harmonic transition-state theory on rev-vdW-DF2 predicts that the reaction Ru(chd)* + O* → Ru* + cyclo[CH(O)CH2CH2CHCHCH]* on Ru(10-11) (chd: 1,3-cyclohexadiene) (remark: this method missed its lab check on barriers; the saddle is only one stage's, and another may be higher; DFT didn't follow the whole path) has a log₁₀(k1/s⁻¹), forward step, per site with θ = 1 for each adsorbed reactant, T = 200 °C of -8.5, a log₁₀(k1/s⁻¹), forward step, per site with θ = 1 for each adsorbed reactant, T = 300 °C of -4.9, a log₁₀(k1/s⁻¹), forward step, per site with θ = 1 for each adsorbed reactant, T = 400 °C of -2.4 and a log10(k_rev/s⁻¹) at 300 °C, per site at unit coverages of 3.1.